reaction Ni(iPr-amd)2* → Ni(CH3CH(CH2)NC(CH3)NCH(CH3)CH3)(iPr-amd)* + H* on Al/Ni-terminated NiAl(110) precovered with 8.5 H per nm², 1.64 nm² cell, iPr-amd: N,N'-diisopropylacetamidinate by optB88-vdW//rev-vdW-DF2 (remark: the same calculation in rev-vdW-DF2 missed its lab check on clean surfaces' barriers; the barrier may be too low, as DFT didn't follow the whole path; any barrier to entering the layer is left out) => transition-state energy relative to the gas-phase reactant -0.70 eV
hydroxylated monoclinic HfO2(001), with 7.6 bridging OH per nm², Cl atom (in Cl5Si2; bonded to Si; Cl-Si 2.04 Å; one of 2 alike) of the adsorbed product of the step O-H* + Si2Cl6 → O-Si(SiCl3)Cl2* + HCl (SiCl3 = trichlorosilyl), coverage 0.95 per nm² by PBEsol ΔSCF on r2SCAN+rVV10 geometries (remark: not checked against measurements; the product may have lower forms) => Cl 2p3/2 XPS chemical shift referenced to the Cl atom bonded to Si in the free Si2Cl6 molecule -1.88 eV